Simulation summary

Within r²SCAN, GaZnSc (space group No. 186) is found to have an electrons per atom (filled shells, Sc 3d) of 2.0, a band centre from the Fermi level (filled shells, Sc 3d) of -1.92 eV, an electrons per atom (filled shells, Zn 3d) of 9.9, a band centre from the Fermi level (filled shells, Zn 3d) of -7.58 eV, an electrons per atom (filled shells, Ga 4s) of 1.4 and a band centre from the Fermi level (filled shells, Ga 4s) of -6.85 eV.
AlH2P3O10 (space group P21/c) was studied in r²SCAN, where its electron effective mass equals 0.53 m_e.